Computed values

- monoclinic ScSbSeTe₂ [P2₁/m, monoclinic]: PET-OMAD-S+D3(BJ) (machine-learned potential) (remark: without LO-TO splitting) top zone-centre optical mode 255 cm⁻¹
- K2PtC2 [P-3m1], -1% biaxial strain in the (0001) plane: DFT-PBE CBM effective mass 0.27 mₑ
- tetragonal In₂GaAlSb₄ [P4̄m2, tetragonal]: DFT-PBE volume per atom 33.2 Å³ per atom
- monoclinic InGa₄AlSb₆ [Cm, monoclinic], under biaxial strain of -1.5% in the (001) plane: PET-OMat-S (machine-learned potential) volume per atom 30.5 Å³ per atom